Within HSE06 on r2SCAN geometries, an O atom (bonded to 1 In, 2 Ga and 1 Zn; to 1 In and 2 Ga without the defect; 2.86 Å from the defect) at interstitial H (charge -1; as H on metal; nearest metals Ga at 1.5 Å, Ga at 3.2 Å and In at 4.0 Å) in InGaZnO4 in a low-density amorphous state at 4.75 g/cm³ (remark: such values missed their lab check; a learned potential made the glass; usually not the lowest form at this charge) is found to have a C_Q(¹⁷O) of 1.91 MHz.